Compound	Symmetry	Case	Functional	Remark	Result
Bi2MgTiO6	P21/c	-	HSE	-	theoretical minimum vertical gap between the valence and conduction bands 3.61 eV; theoretical band gap with SOC 2.97 eV; D_calc 8.13 g/cc; energy relative to the most stable decomposition products 53 meV per atom
Ti4Nb2GaAlH2	C2	-	a learned potential, harmonic, on a structure that the potential relaxed and DFT didn't	-	lowest zone-center optical phonon frequency (MLIP, imaginary shown as negative) 133 1/cm; MLIP highest zone-center phonon frequency without the non-analytical correction 1647 1/cm; lowest phonon frequency at cell-doubling wavevectors from a machine-learning potential (negative if imaginary) 86 1/cm; imaginary soft-mode frequency from an ML potential (most negative value, 0 if none) 0 1/cm; maximum phonon frequency (machine-learning potential) 1647 1/cm; average phonon frequency from a machine-learning interatomic potential 422 1/cm
Li2MgMo6CN8	R3m	-	r²SCAN	-	D_calc 7.01 g/cc; energy relative to the most stable decomposition products 33 meV per atom; cohesion energy 5.43 eV/atom; density of states at the Fermi level 0.19 per eV per atom
GeMg3N4Sr	P42/m	-	r²SCAN	-	bulk modulus B 121 GPa
indium selenide In4Se5	I4/m	(321) surface	r²SCAN	-	surface formation energy 0.29 J/m2
MgCr2O4	Fd-3m	temperature: 300	Boltzmann equation in r²SCAN	without scattering by spins	κl,avg (300 K, phonon BTE, r2SCAN) 54.88 W/(m K); κ_lat along the lowest-conductivity axis (T = 300 K, BTE, r²SCAN) 54.88 W/(m K); r2SCAN Boltzmann-transport lattice thermal conductivity anisotropy (highest/lowest direction) at room temperature 1.00
Ta2MoCN2	Amm2	-	r²SCAN	-	net magnetic moment μ 0.00 μB/atom
(211) Li5Sb4Si surface	P4/m	-	r²SCAN	-	work function Φ 3.93 eV